[r²SCAN+rVV10] amorphous 22.7Ta2O5-42.9HfO2-27GeO2-7.4WO3 (mol%) (remark: a learned potential made the glass): constant-volume specific heat (harmonic approximation, 500 K) = 0.368 kJ/(kg K), constant-volume specific heat (harmonic approximation, 600 K) = 0.382 kJ/(kg K)
[DFT-r2SCAN] amorphous Fe50Cr35B15 (remark: a learned potential made the glass): constant-volume specific heat (harmonic approximation, 500 K) = 0.495 kJ/(kg K), constant-volume specific heat (harmonic approximation, 600 K) = 0.502 kJ/(kg K)
[r²SCAN+rVV10] amorphous Hf0.7La0.23Al0.07O0.868N0.655 (remark: a learned potential made the glass): constant-volume specific heat (harmonic approximation, 100 K) = 0.122 kJ/(kg K), constant-volume specific heat (harmonic approximation, 150 K) = 0.174 kJ/(kg K), constant-volume specific heat (harmonic approximation, 200 K) = 0.215 kJ/(kg K), constant-volume specific heat (harmonic approximation, 250 K) = 0.245 kJ/(kg K), constant-volume specific heat (harmonic approximation, 300 K) = 0.267 kJ/(kg K), constant-volume specific heat (harmonic approximation, 400 K) = 0.295 kJ/(kg K)
[r²SCAN+rVV10] amorphous 90.1TiO2-9.9Al2O3 (mol%) (remark: a learned potential made the glass): constant-volume specific heat (harmonic approximation, 500 K) = 0.845 kJ/(kg K), constant-volume specific heat (harmonic approximation, 600 K) = 0.879 kJ/(kg K)
[DFT-r2SCAN] amorphous Fe63B14Co13W10 (remark: a learned potential made the glass): constant-volume specific heat (harmonic approximation, 100 K) = 0.194 kJ/(kg K), constant-volume specific heat (harmonic approximation, 150 K) = 0.267 kJ/(kg K), constant-volume specific heat (harmonic approximation, 200 K) = 0.308 kJ/(kg K), constant-volume specific heat (harmonic approximation, 250 K) = 0.333 kJ/(kg K), constant-volume specific heat (harmonic approximation, 300 K) = 0.349 kJ/(kg K), constant-volume specific heat (harmonic approximation, 400 K) = 0.367 kJ/(kg K)
[DFT-r2SCAN] amorphous Ni50Mo32W18 (remark: a learned potential made the glass; some cells are partly ordered): constant-volume specific heat (harmonic approximation, 500 K) = 0.261 kJ/(kg K), constant-volume specific heat (harmonic approximation, 600 K) = 0.263 kJ/(kg K)
[r²SCAN+rVV10] amorphous Si80N20 (2.373 g/cm3) (remark: a learned potential made the glass): constant-volume specific heat (harmonic approximation, 500 K) = 0.869 kJ/(kg K), constant-volume specific heat (harmonic approximation, 600 K) = 0.901 kJ/(kg K)
[r²SCAN+rVV10] amorphous 42.9B2O3-57.1SiO2 (mol%) (remark: a learned potential made the glass): constant-volume specific heat (harmonic approximation, 100 K) = 0.311 kJ/(kg K), constant-volume specific heat (harmonic approximation, 150 K) = 0.460 kJ/(kg K), constant-volume specific heat (harmonic approximation, 200 K) = 0.592 kJ/(kg K), constant-volume specific heat (harmonic approximation, 250 K) = 0.708 kJ/(kg K), constant-volume specific heat (harmonic approximation, 300 K) = 0.810 kJ/(kg K), constant-volume specific heat (harmonic approximation, 400 K) = 0.975 kJ/(kg K)
[r²SCAN+rVV10] amorphous 35.1Ga2O3-37.8GeO2-27WO3 (mol%) (remark: a learned potential made the glass; the cells have voids): constant-volume specific heat (harmonic approximation, 100 K) = 0.189 kJ/(kg K), constant-volume specific heat (harmonic approximation, 150 K) = 0.272 kJ/(kg K), constant-volume specific heat (harmonic approximation, 200 K) = 0.336 kJ/(kg K), constant-volume specific heat (harmonic approximation, 250 K) = 0.386 kJ/(kg K), constant-volume specific heat (harmonic approximation, 300 K) = 0.425 kJ/(kg K), constant-volume specific heat (harmonic approximation, 400 K) = 0.478 kJ/(kg K)
[r²SCAN+rVV10] amorphous Ti47Zn34Nb19 oxide (remark: a learned potential made the glass): constant-volume specific heat (harmonic approximation, 100 K) = 0.231 kJ/(kg K), constant-volume specific heat (harmonic approximation, 150 K) = 0.352 kJ/(kg K), constant-volume specific heat (harmonic approximation, 200 K) = 0.447 kJ/(kg K), constant-volume specific heat (harmonic approximation, 250 K) = 0.518 kJ/(kg K), constant-volume specific heat (harmonic approximation, 300 K) = 0.570 kJ/(kg K), constant-volume specific heat (harmonic approximation, 400 K) = 0.636 kJ/(kg K)
[r²SCAN+rVV10] amorphous 63.2SiO2-31.6CaO-5.3Al2O3 (mol%) (remark: a learned potential made the glass): constant-volume specific heat (harmonic approximation, 500 K) = 0.933 kJ/(kg K), constant-volume specific heat (harmonic approximation, 600 K) = 0.985 kJ/(kg K)
[DFT-r2SCAN] amorphous Fe46Co38B16 (remark: a learned potential made the glass): constant-volume specific heat (harmonic approximation, 500 K) = 0.474 kJ/(kg K), constant-volume specific heat (harmonic approximation, 600 K) = 0.482 kJ/(kg K)
[DFT-r2SCAN] amorphous Fe54Co34Zr12 (remark: a learned potential made the glass; some cells are partly ordered): constant-volume specific heat (harmonic approximation, 500 K) = 0.397 kJ/(kg K), constant-volume specific heat (harmonic approximation, 600 K) = 0.400 kJ/(kg K)
[r²SCAN+rVV10] amorphous In6Ge5Se89 (remark: a learned potential made the glass): constant-volume specific heat (harmonic approximation, 500 K) = 0.303 kJ/(kg K), constant-volume specific heat (harmonic approximation, 600 K) = 0.305 kJ/(kg K)
[r²SCAN+rVV10] amorphous Si58Mg34Ca8 oxynitride with 24% N (remark: a learned potential made the glass): constant-volume specific heat (harmonic approximation, 500 K) = 0.988 kJ/(kg K), constant-volume specific heat (harmonic approximation, 600 K) = 1.04 kJ/(kg K)
[r²SCAN+rVV10] amorphous Ge24Te40Se36 (remark: a learned potential made the glass): constant-volume specific heat (harmonic approximation, 100 K) = 0.190 kJ/(kg K), constant-volume specific heat (harmonic approximation, 150 K) = 0.220 kJ/(kg K), constant-volume specific heat (harmonic approximation, 200 K) = 0.234 kJ/(kg K), constant-volume specific heat (harmonic approximation, 250 K) = 0.242 kJ/(kg K), constant-volume specific heat (harmonic approximation, 300 K) = 0.246 kJ/(kg K), constant-volume specific heat (harmonic approximation, 400 K) = 0.251 kJ/(kg K)
[r²SCAN+rVV10] amorphous 54HfO2-24.1Al2O3-21.9La2O3 (mol%) (remark: a learned potential made the glass): constant-volume specific heat (harmonic approximation, 500 K) = 0.414 kJ/(kg K), constant-volume specific heat (harmonic approximation, 600 K) = 0.428 kJ/(kg K)
[r²SCAN+rVV10] amorphous As22Ge14Se64 (remark: a learned potential made the glass): constant-volume specific heat (harmonic approximation, 500 K) = 0.316 kJ/(kg K), constant-volume specific heat (harmonic approximation, 600 K) = 0.318 kJ/(kg K)
[r²SCAN+rVV10] amorphous As50Sn10Sb7Te33 (remark: a learned potential made the glass): constant-volume specific heat (harmonic approximation, 500 K) = 0.246 kJ/(kg K), constant-volume specific heat (harmonic approximation, 600 K) = 0.247 kJ/(kg K)
[r²SCAN+rVV10] amorphous Sb15Se75Te10 (remark: a learned potential made the glass): constant-volume specific heat (harmonic approximation, 100 K) = 0.211 kJ/(kg K), constant-volume specific heat (harmonic approximation, 150 K) = 0.241 kJ/(kg K), constant-volume specific heat (harmonic approximation, 200 K) = 0.255 kJ/(kg K), constant-volume specific heat (harmonic approximation, 250 K) = 0.262 kJ/(kg K), constant-volume specific heat (harmonic approximation, 300 K) = 0.266 kJ/(kg K), constant-volume specific heat (harmonic approximation, 400 K) = 0.270 kJ/(kg K)
[r²SCAN+rVV10] amorphous 44.3Ta2O5-47.3PbO-8.4Al2O3 (mol%) (remark: a learned potential made the glass): constant-volume specific heat (harmonic approximation, 100 K) = 0.133 kJ/(kg K), constant-volume specific heat (harmonic approximation, 150 K) = 0.183 kJ/(kg K), constant-volume specific heat (harmonic approximation, 200 K) = 0.222 kJ/(kg K), constant-volume specific heat (harmonic approximation, 250 K) = 0.251 kJ/(kg K), constant-volume specific heat (harmonic approximation, 300 K) = 0.273 kJ/(kg K), constant-volume specific heat (harmonic approximation, 400 K) = 0.302 kJ/(kg K)
[r²SCAN+rVV10] amorphous As42Te58 (remark: a learned potential made the glass): constant-volume specific heat (harmonic approximation, 100 K) = 0.185 kJ/(kg K), constant-volume specific heat (harmonic approximation, 150 K) = 0.210 kJ/(kg K), constant-volume specific heat (harmonic approximation, 200 K) = 0.220 kJ/(kg K), constant-volume specific heat (harmonic approximation, 250 K) = 0.226 kJ/(kg K), constant-volume specific heat (harmonic approximation, 300 K) = 0.229 kJ/(kg K), constant-volume specific heat (harmonic approximation, 400 K) = 0.232 kJ/(kg K)
[DFT-r2SCAN] amorphous Cu75La25 (remark: a learned potential made the glass): constant-volume specific heat (harmonic approximation, 500 K) = 0.299 kJ/(kg K), constant-volume specific heat (harmonic approximation, 600 K) = 0.300 kJ/(kg K)
[r²SCAN+rVV10] amorphous Ge28Se72 (remark: a learned potential made the glass): constant-volume specific heat (harmonic approximation, 100 K) = 0.216 kJ/(kg K), constant-volume specific heat (harmonic approximation, 150 K) = 0.261 kJ/(kg K), constant-volume specific heat (harmonic approximation, 200 K) = 0.284 kJ/(kg K), constant-volume specific heat (harmonic approximation, 250 K) = 0.297 kJ/(kg K), constant-volume specific heat (harmonic approximation, 300 K) = 0.304 kJ/(kg K), constant-volume specific heat (harmonic approximation, 400 K) = 0.312 kJ/(kg K)